Computed values

compound & case & method & remark & change in s-orbital occupation in the atomic sphere relative to the same atom in the defect-free structure \\
\hline
a-InGaZnO$_{4}$ & In atom (with a share of the trapped electrons; neighbours O at 2.11, 2.15, 2.18, 2.35 and 2.38 Å; nearest metal Zn at 2.71 Å; 1.97 Å from the defect) at an O vacancy (charge 0; the missing O was bonded to 3 In and 1 Zn; nearest metals Zn at 1.6 Å, In at 2.0 Å, In at 2.3 Å, In at 2.5 Å and Zn at 3.0 Å) & r²SCAN & a learned potential made the glass & 0.07 \\